Task: estimate the r²SCAN result for VHfAlO6 (space group P2/c, monoclinic).
Answer: magnetization M 0.00 μ_B/atom

Q: What does GGA-PBEsol give for Tl2Pd5NiH2 (space group P4/mmm, tetragonal)?
A: The magnetization M is 0.00 μ_B/atom.